## methylated a-SiO₂ slab modeling SiOCH, bearing 2.8 Si-CH₃ groups and 1.4 OH groups per nm², (1-ethyl-1,4-cyclohexadiene)(ethylbenzene)ruthenium adsorbed on a full inhibitor layer of acetic acid (bound by AcOH + OH* → C2H3O2* + H2O; 0.7 per nm²), 1.45 nm² cell
rev-vdW-DF2//r²SCAN+rVV10 results
remark: not checked against measurements; crowded by its periodic images; one patch of a glass that a learned potential made; the slab may have a lower form
molecular adsorption energy (negative if bound): -0.73 eV

## amorphous HfO₂ with 6.7×10¹⁴ OH/cm², tetrakis(dimethylamido)hafnium adsorbed on a full inhibitor layer of methanesulfonic acid (bound by MeSO3H + OH* → CH3SO3* + H2O; 4.2 per nm²), 1.19 nm² cell
r²SCAN+rVV10 results
remark: not checked against measurements; one patch of a glass that a learned potential made
molecular adsorption energy (negative if bound): -0.93 eV

## clean W(110) surface, tris(dimethylamino)silane adsorbed, 1.13 nm² cell
r²SCAN+rVV10 results
molecular adsorption energy (negative if bound): -2.29 eV

## clean TiN(100), bis(cyclopentadienyl)ruthenium adsorbed on a full inhibitor layer of aniline (bound by aniline → C6H6N* + ½ H2; 4.5 per nm²), 1.78 nm² cell
r²SCAN+rVV10 results
remark: not checked against measurements; its electronic state is in doubt
molecular adsorption energy (negative if bound): -0.56 eV